| compound | system | functional | remark | energy of the saddle point relative to the starting site (without zero-point energy) [eV] |
|---|---|---|---|---|
| Si diffusing inward at the Al-terminated γ-TiAl(110) surface | indices of the four-atom cell, 1.5 Si atoms/nm², from its most stable site up to 2.15 Å deep to that 2.15 to 5 Å deep | BEEF-vdW on rescaled rev-vdW-DF2 geometries | not checked against measurements; a whole plane shifted sideways, so it may depend on the slab's size; metastable, as a structure with a displaced host atom lies over 1 eV lower; the saddle leads to a state with a displaced host atom; not the effective barrier, as the route passes a lower minimum that would trap the atom | 1.02 |
| inward hopping of O at the Al termination of Al₃Ta(110) | most weakly bound atom of a 4.3 atoms/nm² O adlayer (3 per cell), the rest remaining adsorbed, from its most stable subsurface site within 2.15 Å of the surface to its most stable site at a depth of 2.15–5 Å | rev-vdW-DF2 | not checked against measurements; not the effective barrier, as the route passes a lower minimum that would trap the atom | 1.08 |
| outward diffusion of N at the Si-terminated hexagonal MoSi2(10-11) surface | the most weakly bound atom of an adsorbed layer of 9.8 N atoms/nm² (7 per cell), with the others left on the surface, from its most stable site 2.15 to 4.3 Å deep to that up to 2.15 Å deep | rev-vdW-DF2 | not checked against measurements; the layer reconstructs the surface, and other reconstructions may be lower; a whole plane shifted sideways, so it may depend on the slab's size; not the effective barrier, as the route passes a lower minimum that would trap the atom | 0.21 |
| O out-diffusion at the Si/Ti-terminated C54-TiSi₂(131) surface | axes a < b < c, 1.4 O atoms/nm², from its most stable site 2.15 to 4.3 Å deep to that up to 2.15 Å deep | BEEF-vdW on rescaled rev-vdW-DF2 geometries | not checked against measurements; a lower route may have been missed; not the effective barrier, as the route passes a lower minimum that would trap the atom | 0.37 |
| outward diffusion of P at the Al-terminated Al3Ti(110) surface | 1.4 P atoms/nm², from its most stable site up to 2.15 Å deep to that on the surface | rev-vdW-DF2 | not checked against measurements; a host atom moved far off its site; metastable, as a structure with a displaced host atom lies over 1 eV lower; the saddle leads to a state with a displaced host atom; not the effective barrier, as the route passes a lower minimum that would trap the atom | 0.18 |
| outward diffusion of H at the Si-terminated TaSi2(10-12) surface | 1.0 H atoms/nm², from its most stable site 2.15 to 4.3 Å deep to that up to 2.15 Å deep | rev-vdW-DF2 | not checked against measurements; not the effective barrier, as the route passes a lower minimum that would trap the atom | 0.39 |
| out-diffusion of Si toward the ferromagnetic Ni(100) surface | 1.8 Si·nm⁻², most stable 2.15–4.3 Å subsurface site → most stable surface site | r2SCAN+rVV10 on rescaled rev-vdW-DF2 geometries | not checked against measurements; metastable, as a structure with a displaced host atom lies over 1 eV lower; the saddle leads to a state with a displaced host atom; not the effective barrier, as the route passes a lower minimum that would trap the atom | 0.15 |
| P in-diffusion at Ni/Si-terminated NiSi(111) | with b < a < c, P loading of 1.3 atoms/nm², from the most stable site in the first 2.15 Å beneath the surface to the most stable site 2.15–4.3 Å beneath it | r2SCAN+rVV10 on rescaled rev-vdW-DF2 geometries | not checked against measurements; metastable, as a structure with a displaced host atom lies over 1 eV lower; the saddle leads to a state with a displaced host atom; not the effective barrier, as the route passes a lower minimum that would trap the atom | 1.22 |